DFT results

an O vacancy near the interface of amorphous La2O3 on amorphous SiO2, 4.9 Å into the amorphous La2O3 from interface 1, at a site bonded to 4 La by HISS (remark: one site in one model; the glass itself may hold the carrier; includes a wider rearrangement of the stack; not converged with the cell's size; the same calculation in HSE06 missed its lab check) => (+1/0) charge transition level above the VBM of amorphous La<sub>2</sub>O<sub>3</sub> 4.44 eV